Computed values

Q: What does DFT (r2SCAN) give for PbSn2O6 (111) (P4_2/mnm, No. 136) (remark: may be polar)?
A: The surface energy is 1.42 J/m^2.

Task: estimate the DFT (r2SCAN) result for the (0001) surface of Ni2Al3Si (P-3m1) (no spin).
Answer: surface energy 0.15 J/m^2

Q: What does r2SCAN+U+rVV10 give for NaNi2ScO6 (001) (C2/m, No. 12) (NSP calculation)?
A: The surface energy is 0.48 J/m^2.

Task: estimate the DFT (r2SCAN) result for Zr4W5Mo3 (10-17) (R-3m, No. 166).
Answer: surface energy 3.08 J/m^2

Task: estimate the DFT (r2SCAN) result for Ba2Sc2O5 (210) (Pbam, No. 55).
Answer: surface energy 0.95 J/m^2

Q: What does r2SCAN+rVV10 give for the (100) face of beryllium telluride (BeTe) (P4_2/mnm, No. 136)?
A: The surface energy is 0.39 J/m^2.

Q: What does DFT (PBEsol) give for La3Mg3Ni2Zn (11-20) (P-62m, No. 189) (NSP calculation)?
A: The surface energy is 0.97 J/m^2.

Task: estimate the DFT (r2SCAN) result for the (101) surface of Mo2NiRu (Pmmn) (no spin).
Answer: surface energy 2.82 J/m^2

Q: What does DFT (r2SCAN) give for Hf3Sn7O20 (001) (P2/m, No. 10)?
A: The surface energy is 1.48 J/m^2.

Q: What does r2SCAN+rVV10 give for InSbSe (11-20) (P3m1, No. 156)?
A: The surface energy is 0.76 J/m^2.

Task: estimate the r2SCAN+rVV10 result for the (016) surface of LiBi3O3SIF (P21/m).
Answer: surface energy 0.58 J/m^2

Task: estimate the DFT (r2SCAN) result for CuGaSi2As4 (103) (I-42m, No. 121).
Answer: surface energy 0.81 J/m^2

Task: estimate the DFT (r2SCAN) result for Li8Co7IrC32O32 (111) (P-43m, No. 215) (NSP calculation).
Answer: surface energy 0.21 J/m^2

Q: What does r2SCAN+rVV10 give for the (201) face of germanium(II) bromide (GeBr2) (Pnma, No. 62)?
A: The surface energy is 0.11 J/m^2.

Q: What does DFT (r2SCAN) give for BeAl2SnN4 (001) (I-42m, No. 121) (remark: may be polar)?
A: The surface energy is 2.71 J/m^2.

Q: What does DFT (r2SCAN) give for the (11-22) surface of Sc9Zr4Re23 (P31m)?
A: The surface energy is 2.77 J/m^2.